Simulation summary

We ran r2SCAN on LiSrVO4 (P21/c) and found that its magnetic moment is 0.00 μB/atom.

When Ti2N2ICl (P21/m) is calculated with HSE06, the theoretical energy gap is 0.27 eV.

We ran r2SCAN on GdHgSb2 (C2221) and found that its theoretical energy gap is 0.00 eV.

When TlBa4Cu3O8 (I4/mmm) is calculated with r2SCANh, the formation energy is -1.80 eV per atom.